Computed values

Q: What does r2SCAN on HSE06 geometries give for antisite N on the B sublattice adjacent to B-site C (NB–CB) in hexagonal BN (at the measured lattice, charge 0, spin 1/2, about C1 symmetry, nucleus: B with 3 N at 1.46 to 1.48 Å, 2.5 Å from the atom with the most spin) (remark: in a test radical the isotropic part was over 25% off the all-electron value)?
A: The isotropic ¹¹B hyperfine coupling a is 16.8 MHz and the axial ¹¹B hyperfine coupling b (A∥ = a + 2b) is 3.52 MHz.